Calculated properties

According to r2SCAN+rVV10, C24H28N4O14 (No. 1) has a N 2p electron count per atom (filled states) of 3.6 and an occupied N 2p band centre relative to the VBM of -6.30 eV. At the r²SCAN level, MoZn13 (No. 12) shows a Mo 4d electron count per atom (filled states) of 6.5, a molybdenum 4d band centre (filled states only, Fermi level at zero) of -2.05 eV, a Zn 3d electron count per atom (filled states) of 10 and a zinc 3d band centre (filled states only, Fermi level at zero) of -7.66 eV. At the r²SCAN level, CsKB8O12F2 (No. 150) shows an O 2p electron count per atom (filled states) of 4.9, an occupied O 2p band centre relative to the VBM of -2.68 eV, a F 2p electron count per atom (filled states) of 5.6 and an occupied F 2p band centre relative to the VBM of -2.55 eV. According to r²SCAN, TiMn2Pt3 (Cmmm) has a Ti 3d electron count per atom (filled states) of 2.8, a titanium 3d band centre (filled states only, Fermi level at zero) of -2.42 eV, a Mn 3d electron count per atom (filled states) of 5.5, a manganese 3d band centre (filled states only, Fermi level at zero) of -3.37 eV, a Pt 5d electron count per atom (filled states) of 9.0 and a platinum 5d band centre (filled states only, Fermi level at zero) of -3.99 eV. At the r2SCAN+rVV10 level, SrRhB (No. 129) shows a Rh 4d electron count per atom (filled states) of 8.2, a rhodium 4d band centre (filled states only, Fermi level at zero) of -3.63 eV, a B 2p electron count per atom (filled states) of 2.6 and a boron 2p band centre (filled states only, Fermi level at zero) of -3.52 eV. According to r²SCAN, CaMgZn (No. 129) has a Zn 3d electron count per atom (filled states) of 10 and a zinc 3d band centre (filled states only, Fermi level at zero) of -7.27 eV. At the r²SCAN level, La2ScZrP4 (No. 10) shows a La 5d electron count per atom (filled states) of 2.1, a La 4f electron count per atom (filled states) of 0.2, a lanthanum 4f band centre (filled states only, Fermi level at zero) of -2.08 eV, a Sc 3d electron count per atom (filled states) of 1.7, a Zr 4d electron count per atom (filled states) of 2.8 and a P 3p electron count per atom (filled states) of 3.9. At the r²SCAN level, MoO3 (Cmcm) shows a Mo 4d electron count per atom (filled states) of 3.3, an occupied Mo 4d band centre relative to the VBM of -4.37 eV, an O 2p electron count per atom (filled states) of 4.7 and an occupied O 2p band centre relative to the VBM of -2.69 eV. At the r²SCAN level, Y4InSnN (No. 63) shows an Y 4d electron count per atom (filled states) of 1.8, an yttrium 4d band centre (filled states only, Fermi level at zero) of -2.39 eV, an In 5s electron count per atom (filled states) of 1.2, an indium 5s band centre (filled states only, Fermi level at zero) of -5.75 eV, an In 5p electron count per atom (filled states) of 2.7 and an indium 5p band centre (filled states only, Fermi level at zero) of -1.46 eV. At the r²SCAN level, SrLaN4 (No. 5) shows a La 5d electron count per atom (filled states) of 1.8, a lanthanum 5d band centre (filled states only, Fermi level at zero) of -3.72 eV, a La 4f electron count per atom (filled states) of 0.3, a lanthanum 4f band centre (filled states only, Fermi level at zero) of -2.09 eV, a N 2p electron count per atom (filled states) of 3.6 and a nitrogen 2p band centre (filled states only, Fermi level at zero) of -5.75 eV. At the r²SCAN level, Ca3Ag2Ge (P-3m1) shows an Ag 4d electron count per atom (filled states) of 9.9, a silver 4d band centre (filled states only, Fermi level at zero) of -5.05 eV, a Ge 4s electron count per atom (filled states) of 1.7, a germanium 4s band centre (filled states only, Fermi level at zero) of -8.03 eV, a Ge 4p electron count per atom (filled states) of 4.1 and a germanium 4p band centre (filled states only, Fermi level at zero) of -1.61 eV. At the r2SCAN+rVV10 level, AgRe4O8F13 (C2) shows a F 2p electron count per atom (filled states) of 5.5 and an occupied F 2p band centre relative to the VBM of -3.93 eV. According to r²SCAN, Ti2CoIr2CuAl2 (No. 115) has a Cu 3d electron count per atom (filled states) of 9.7, a copper 3d band centre (filled states only, Fermi level at zero) of -3.61 eV, an Al 3p electron count per atom (filled states) of 2.6 and an aluminum 3p band centre (filled states only, Fermi level at zero) of -3.92 eV. According to r²SCAN, LaCu2SnN (No. 63) has a La 5d electron count per atom (filled states) of 1.7, a lanthanum 5d band centre (filled states only, Fermi level at zero) of -2.80 eV, a La 4f electron count per atom (filled states) of 0.2, a lanthanum 4f band centre (filled states only, Fermi level at zero) of -1.90 eV, a Cu 3d electron count per atom (filled states) of 9.6 and a copper 3d band centre (filled states only, Fermi level at zero) of -3.13 eV. According to r2SCAN+U, Ag2AuNpCl8 (No. 2) has an Ag 4d electron count per atom (filled states) of 9.9, an occupied Ag 4d band centre relative to the VBM of -2.06 eV, an Au 5d electron count per atom (filled states) of 9.3, an occupied Au 5d band centre relative to the VBM of -3.41 eV, a Np 6d electron count per atom (filled states) of 2.1 and a Np 5f electron count per atom (filled states) of 3.8. According to r²SCAN, LaAc2CuS5 (No. 36) has a La 5d electron count per atom (filled states) of 1.8, a La 4f electron count per atom (filled states) of 0.2, an occupied La 4f band centre relative to the VBM of -2.09 eV, a Cu 3d electron count per atom (filled states) of 9.7, an occupied Cu 3d band centre relative to the VBM of -1.90 eV and an Ac 6d electron count per atom (filled states) of 1.8. At the r²SCAN level, Rb2LiIrH6 (P-3m1) shows a Rb 4p electron count per atom (filled states) of 6.0, an occupied Rb 4p band centre relative to the VBM of -10.16 eV, an Ir 5d electron count per atom (filled states) of 8.2, an occupied Ir 5d band centre relative to the VBM of -1.08 eV, a H 1s electron count per atom (filled states) of 1.3 and an occupied H 1s band centre relative to the VBM of -2.28 eV. At the r²SCAN level, Ba2ThO4 (No. 55) shows an O 2p electron count per atom (filled states) of 5.1 and an occupied O 2p band centre relative to the VBM of -1.22 eV. According to r²SCAN, SrNiGe2 (No. 166) has a Ni 3d electron count per atom (filled states) of 8.9, a nickel 3d band centre (filled states only, Fermi level at zero) of -1.96 eV, a Ge 4s electron count per atom (filled states) of 1.5, a germanium 4s band centre (filled states only, Fermi level at zero) of -8.60 eV, a Ge 4p electron count per atom (filled states) of 3.1 and a germanium 4p band centre (filled states only, Fermi level at zero) of -3.07 eV. At the r²SCAN level, Ho(SeO3)F (No. 14) shows a F 2p electron count per atom (filled states) of 5.6 and an occupied F 2p band centre relative to the VBM of -3.44 eV. According to r²SCAN, Ni7Ir3 (No. 12) has a Ni 3d electron count per atom (filled states) of 8.7, a nickel 3d band centre (filled states only, Fermi level at zero) of -2.40 eV, an Ir 5d electron count per atom (filled states) of 8.1 and an iridium 5d band centre (filled states only, Fermi level at zero) of -3.52 eV. At the r²SCAN level, Sr2Mg6In3 (No. 189) shows an In 5s electron count per atom (filled states) of 1.7, an indium 5s band centre (filled states only, Fermi level at zero) of -5.41 eV, an In 5p electron count per atom (filled states) of 3.5 and an indium 5p band centre (filled states only, Fermi level at zero) of -1.54 eV. According to r2SCAN+rVV10, InS (No. 160) has an In 5s electron count per atom (filled states) of 1.1, an occupied In 5s band centre relative to the VBM of -5.70 eV, an In 5p electron count per atom (filled states) of 1.6, a S 3p electron count per atom (filled states) of 4.6 and an occupied S 3p band centre relative to the VBM of -2.94 eV. According to r²SCAN, NaAgPdF6 (P-31c) has an Ag 4d electron count per atom (filled states) of 9.8, an occupied Ag 4d band centre relative to the VBM of -0.93 eV, a Pd 4d electron count per atom (filled states) of 7.6, an occupied Pd 4d band centre relative to the VBM of -4.12 eV, a F 2p electron count per atom (filled states) of 5.6 and an occupied F 2p band centre relative to the VBM of -3.92 eV.